First-principles data

Q: What does HSE06 hybrid DFT give for a nearest-neighbor C(O)–Si(Zr) pair in monoclinic ZrO2 (charge -1, spin 1/2, on the O site with 4 Zr at a mean 2.21 Å, about C1 symmetry, nucleus: Zr with 6 O at 2.07 to 2.31 Å and 1 C at 2.57 Å, 2.57 Å from the atom with the most spin) (remark: this charge is never the stable one; the isotropic part lacks core polarization)?
A: The axial ⁹¹Zr hyperfine coupling b (A∥ = a + 2b) is -2.49 MHz.

Q: What does RPBE//rev-vdW-DF2 give for the reaction CpH* → (Cp)* + H* on Al/Cu-terminated θ-CuAl2(101) (remark: the reactant is unbound in this method, so this means little)?
A: The activation barrier from the adsorbed reactant is 0.35 eV.

Task: estimate the ωB97M-V/SMD//B3LYP-D4 result for the aqueous cleavage of the Si-C bond of SiF3-CH2CH2SiH3 (a cluster model of SiC or SiCO) by HF2⁻ (3 further explicit waters, etchant at 1 mol/L, associative path) (remark: this method missed its lab check).
Answer: Gibbs energy of the reactant complex relative to the separated reactants (25 °C) 28.8 kJ/mol, Gibbs energy of the first transition state relative to the separated reactants (Si-F forms, 25 °C) 29.0 kJ/mol, Gibbs energy of the first intermediate relative to the separated reactants (adduct, 25 °C) 1.5 kJ/mol, Gibbs energy of the second transition state relative to the separated reactants (Si-F forms and H transfer, 25 °C) 32.4 kJ/mol, Gibbs energy of the second intermediate relative to the separated reactants (adduct, 25 °C) 25.4 kJ/mol and Gibbs energy of the third transition state relative to the separated reactants (Si-C breaks and H transfer, 25 °C) 104.9 kJ/mol

Q: What does PBEsol ΔSCF on r2SCAN+rVV10 geometries give for a surface Ga atom (bonded to 3 N, and to C of the adsorbate; 0.1 Å above the adsorbate-free surface's top heavy atom; one of 2 alike) beside reacted AlMe3 (split into CH3Al (on Ga and N) and 2 × CH3 (on Ga)) on bare, unpassivated (10-10) GaN (adsorbate coverage of 1.01 per nm²) (remark: its lab check passed, but had no case like this; other products may be lower)?
A: The core-level Ga 2p3/2 binding-energy shift (relative to the substrate's own line) is 0.03 eV.